DFT results

Task: estimate the r2SCAN meta-GGA result for La4Ti3O12 [R-3] (remark: without LO-TO splitting).
Answer: highest Γ-point phonon frequency 756 1/cm

Task: estimate the vdW-DF3-opt1 result for ZrSn2O6 [P-31m] (remark: without LO-TO splitting).
Answer: highest Γ-point phonon frequency 696 1/cm

Q: What does DFT (PBEsol) give for TlCu2InCl6 [R-3] (at 2 GPa) (remark: without LO-TO splitting)?
A: The highest Γ-point phonon frequency is 302 1/cm.

Q: What does PET-MAD-S 1.6 (machine-learned potential) give for rhombohedral KRhS2 [R-3m] (remark: without LO-TO splitting)?
A: The highest Γ-point phonon frequency is 331 1/cm.